Computed values

Task: estimate the DFT (LDA) result for TaCu5Al4 (P4/mmm) (on the lattice of TaCo5Al4).
Answer: DOS near EF (about ±0.2 eV) 0.260 states/eV per atom

Task: estimate the revTPSS result for CuGeAsSe (R3m).
Answer: DOS near EF (about ±0.2 eV) 0.158 states/eV per atom and mean Fermi speed 4.151 10⁵ m/s

Task: estimate the TM result for SiC (P2_1/m) (pressurized to 2.5 GPa).
Answer: DOS near EF (about ±0.2 eV) 0.145 states/eV per atom

Task: estimate the LDA+SOC result for FeCoAl2 (P4/mmm).
Answer: DOS near EF (about ±0.2 eV) 0.794 states/eV per atom, largest local spin magnetic moment μ_spin 0.414 μ_B and maximum magnitude of the site-projected orbital moment 0.043 μ_B

Q: What does DFT-PBEsol give for Sr2RuRhO6 (R-3)?
A: The DOS near EF (about ±0.2 eV) is 0.279 states/eV per atom, the spin polarization near the Fermi level is 12.73 % and the largest local spin magnetic moment μ_spin is 1.229 μ_B.

Task: estimate the DFT-r2SCAN result for Hf3IrAu2Al3 (P-62m) (at 12 GPa).
Answer: DOS near EF (about ±0.2 eV) 0.406 states/eV per atom

Q: What does BEEF-vdW give for Sc4InGaN2 (P-6m2)?
A: The DOS near EF (about ±0.2 eV) is 0.548 states/eV per atom.

Task: estimate the DFT-r2SCAN result for Nb3Au2 (I4/mmm).
Answer: DOS near EF (about ±0.2 eV) 0.660 states/eV per atom

Q: What does TM give for Zr5Ga2C3 (R-3m)?
A: The DOS near EF (about ±0.2 eV) is 0.300 states/eV per atom.

Task: estimate the DFT-HSE06 result for HfNi7 (P-6m2) (remark: doubtful: the cell isn't fully relaxed).
Answer: DOS near EF (about ±0.2 eV) 0.315 states/eV per atom, spin polarization near the Fermi level -23.78 % and largest local spin magnetic moment μ_spin 0.995 μ_B

Task: estimate the DFT (LDA) result for Fe6GaTl (P4/mmm) ((001) in-plane biaxial strain of +1.5%, no out-of-plane cell relaxation).
Answer: DOS near EF (about ±0.2 eV) 0.526 states/eV per atom, spin polarization near the Fermi level -28.86 %, largest local spin magnetic moment μ_spin 2.446 μ_B, magnetocrystalline anisotropy K per atom (K > 0 for an easy axis) 0.051 meV per atom, E_MCA/V (easy axis positive) 0.654 MJ/m³ and μ_orb of the most magnetic element 0.075 μ_B

Task: estimate the DFT-PBEsol result for Zr2InN (P6_3/mmc) ((0001) biaxial strain, ε = -0.8%).
Answer: DOS near EF (about ±0.2 eV) 0.396 states/eV per atom, total energy per atom referenced to zero strain 1.657 meV per atom and mean in-plane stress σ∥ (positive = tensile) -2.024 GPa

Task: estimate the AM05 result for NbCr6Mo (P4/mmm) ([100]–[001] shear strain: +3.38%).
Answer: DOS near EF (about ±0.2 eV) 0.544 states/eV per atom

Q: What does OFR2 give for ZrTi2Si2 (P4/mbm) (-1% uniaxial strain parallel to [001])?
A: The DOS near EF (about ±0.2 eV) is 0.779 states/eV per atom.

Task: estimate the LAK result for Ta3MoCo3Al (P-6m2).
Answer: DOS near EF (about ±0.2 eV) 0.789 states/eV per atom

Task: estimate the TM result for Heusler TiCu2Al ((111) biaxial strain, ε = +2.4%).
Answer: DOS near EF (about ±0.2 eV) 0.439 states/eV per atom and mean Fermi speed 4.851 10⁵ m/s

Task: estimate the DFT-r2SCAN result for SrPdAl3 (I4mm).
Answer: DOS near EF (about ±0.2 eV) 0.411 states/eV per atom, Voigt–Reuss–Hill shear modulus 38.96 GPa, VRH Young's modulus 99.35 GPa, stiffness matrix element C11 131.5 GPa, stiffness matrix element C12 23.67 GPa and stiffness matrix element C13 59.17 GPa

Task: estimate the DFT-PBEsol result for Ru3MoN2 (P3m1) (with the lattice vectors of Ta3MoN2) (remark: doubtful: a control may not isolate what it is meant to, or may not be quite as described).
Answer: DOS near EF (about ±0.2 eV) 0.637 states/eV per atom

Q: What does DFT-r2SCAN give for WRh3 (I4/mmm)?
A: The DOS near EF (about ±0.2 eV) is 0.659 states/eV per atom, the Voigt–Reuss–Hill shear modulus is 163.4 GPa, the VRH Young's modulus is 416.7 GPa, the energy per atom referenced to the P63/mmc structure is 42.60 meV per atom, the polycrystalline Poisson's ratio ν (Hill average) is 0.275 and the longitudinal sound speed in the polycrystalline material is 6.026 km/s.

Q: What does DFT-r2SCAN give for LaAu2Cu2 (I4/mmm)?
A: The DOS near EF (about ±0.2 eV) is 0.419 states/eV per atom, the stiffness matrix element C11 is 116.3 GPa, the stiffness matrix element C12 is 83.72 GPa, the stiffness matrix element C13 is 98.86 GPa, the stiffness matrix element C33 is 127.2 GPa and the stiffness matrix element C44 is -2.51 GPa.

Task: estimate the DFT-HSE06 result for PdTe5 (Cmmm) (remark: doubtful).
Answer: DOS near EF (about ±0.2 eV) 0.250 states/eV per atom

Q: What does DFT-PBEsol give for Fe4Pd3Ni (I4/mmm)?
A: The DOS near EF (about ±0.2 eV) is 0.646 states/eV per atom, the spin polarization near the Fermi level is -52.84 % and the largest local spin magnetic moment μ_spin is 2.817 μ_B.

Task: estimate the DFT-HSE06 result for Hf3Zr3GaBi2 (P-62m).
Answer: DOS near EF (about ±0.2 eV) 0.254 states/eV per atom

Q: What does DFT-PBEsol give for YAu4Li2 (I4/mmm)?
A: The DOS near EF (about ±0.2 eV) is 0.458 states/eV per atom.